antipolar Pbca HfO2 (100) slab in vacuum (6 cation layers), lattice allowed to relax in the film plane, areas evaluated as cut, nothing adsorbed, axes of the 10.0 × 5.2 × 5.0 Å cell
functional: r2SCAN+rVV10
remark: not checked against measurements
lower principal in-plane strain from the bulk's lattice (positive if tensile): -0.51 %
higher principal in-plane strain from the bulk's lattice (positive if tensile): 1.08 %
energy gained by relaxing the in-plane lattice: 4.2 meV per cation